DFT results

At the PBEsol ΔSCF on r2SCAN+rVV10 geometries level, a surface Ru atom (bonded to 9 Ru, and to Ru of the adsorbate; level with the adsorbate-free surface's top heavy atom; one of 3 alike) beside intact adsorbed (benzene)(1,3-cyclohexadiene)ruthenium on adsorbate-free Ru (0001) facet (0.99 nm⁻² coverage) (remark: its lab check passed, but had no case like this; partly dissociated, with a bond stretched by over 18%) shows a Ru 3d5/2 core-level binding energy (CLBE, Fermi-level reference, aligned to one measured peak) of 279.78 eV and a Ru 3d5/2 CLS relative to the substrate component of -0.22 eV.